Sr<sub>14</sub>Al<sub>8</sub>Ge<sub>3</sub> (#148) by r2SCAN meta-GGA => pressure derivative of the band gap -20.8 meV/GPa, calculated bandgap volume deformation potential α<sub>V</sub> 0.64 eV, calculated volume deformation potential of the minimum direct band gap 0.69 eV, inverse volume compressibility 30.8 GPa
Ag4(SO4)Te (P213) by r2SCAN meta-GGA => pressure derivative of the band gap 91.0 meV/GPa, calculated bandgap volume deformation potential α<sub>V</sub> -4.00 eV, calculated volume deformation potential of the minimum direct band gap -3.13 eV, inverse volume compressibility 43.9 GPa
K<sub>2</sub>TiF<sub>6</sub> (potassium hexafluorotitanate) (#164) by r2SCAN meta-GGA => pressure derivative of the band gap 4.7 meV/GPa, calculated bandgap volume deformation potential α<sub>V</sub> -0.16 eV, calculated volume deformation potential of the minimum direct band gap -0.06 eV, inverse volume compressibility 33.7 GPa
CaAl<sub>2</sub>Si<sub>3</sub>O<sub>10</sub>·2H<sub>2</sub>O (#9) by r2SCAN meta-GGA => pressure derivative of the band gap 98.4 meV/GPa, calculated bandgap volume deformation potential α<sub>V</sub> -5.29 eV, calculated volume deformation potential of the minimum direct band gap -5.30 eV, inverse volume compressibility 53.7 GPa
NaHF2 (I4/mcm) by r2SCAN meta-GGA => pressure derivative of the band gap 130 meV/GPa, calculated bandgap volume deformation potential α<sub>V</sub> -5.64 eV, calculated volume deformation potential of the minimum direct band gap -5.80 eV, inverse volume compressibility 43.4 GPa
MnGa<sub>2</sub>Te<sub>3</sub>S (#1) by r²SCAN+rVV10 => pressure derivative of the band gap -60.1 meV/GPa, calculated bandgap volume deformation potential α<sub>V</sub> 2.08 eV, volume dependence of the magnetic moment, ∂ln m/∂ln V 0.08, inverse volume compressibility 34.6 GPa
LaY3S6 (P21/m) by r2SCAN meta-GGA => pressure derivative of the band gap -36.2 meV/GPa, calculated bandgap volume deformation potential α<sub>V</sub> 2.69 eV, calculated volume deformation potential of the minimum direct band gap 2.69 eV, inverse volume compressibility 74.5 GPa
C<sub>7</sub>H<sub>6</sub>NNaO<sub>3</sub>S<sub>2</sub> (#19) by r²SCAN+rVV10 => pressure derivative of the band gap -80.6 meV/GPa, calculated bandgap volume deformation potential α<sub>V</sub> 1.14 eV, calculated volume deformation potential of the minimum direct band gap 1.14 eV, inverse volume compressibility 14.2 GPa
CoPSe (cobalt phosphoselenide) (#29) by r2SCAN meta-GGA => pressure derivative of the band gap 4.8 meV/GPa, calculated bandgap volume deformation potential α<sub>V</sub> -0.67 eV, calculated volume deformation potential of the minimum direct band gap -0.33 eV, inverse volume compressibility 142 GPa
C4H8N2O (P21/c) by r²SCAN+rVV10 => pressure derivative of the band gap -93.5 meV/GPa, calculated bandgap volume deformation potential α<sub>V</sub> 1.39 eV, calculated volume deformation potential of the minimum direct band gap 1.53 eV, inverse volume compressibility 14.8 GPa
hexagonal nickel(II) sulfide by r2SCAN meta-GGA => pressure derivative of the band gap -20.7 meV/GPa, calculated bandgap volume deformation potential α<sub>V</sub> 2.33 eV, calculated volume deformation potential of the minimum direct band gap 1.83 eV, volume dependence of the magnetic moment, ∂ln m/∂ln V 0.84, inverse volume compressibility 113 GPa [experiment: bulk modulus = 156 GPa (NiAs type, diamond-anvil powder XRD)]
BaGeO3 (P-1) by r2SCAN meta-GGA => pressure derivative of the band gap 39.1 meV/GPa, calculated bandgap volume deformation potential α<sub>V</sub> -2.44 eV, calculated volume deformation potential of the minimum direct band gap -2.45 eV, inverse volume compressibility 62.4 GPa
K3DyV2O8 (P-3m1) by r2SCAN meta-GGA (remark: 4f levels left out) => pressure derivative of the band gap 8.4 meV/GPa, calculated bandgap volume deformation potential α<sub>V</sub> -0.41 eV, calculated volume deformation potential of the minimum direct band gap -0.38 eV, inverse volume compressibility 48.8 GPa
BaSrSnO<sub>4</sub> (#63) by r2SCAN meta-GGA => pressure derivative of the band gap 73.0 meV/GPa, calculated bandgap volume deformation potential α<sub>V</sub> -8.57 eV, calculated volume deformation potential of the minimum direct band gap -8.57 eV, inverse volume compressibility 117 GPa
CuNO<sub>3</sub> (copper(I) nitrate) (#167) by r2SCAN meta-GGA => pressure derivative of the band gap -15.8 meV/GPa, calculated bandgap volume deformation potential α<sub>V</sub> 1.19 eV, calculated volume deformation potential of the minimum direct band gap 0.46 eV, inverse volume compressibility 75.8 GPa
MgZnTe2 (R3m) by r²SCAN+rVV10 => pressure derivative of the band gap 80.7 meV/GPa, calculated bandgap volume deformation potential α<sub>V</sub> -3.56 eV, calculated volume deformation potential of the minimum direct band gap -3.56 eV, inverse volume compressibility 44.2 GPa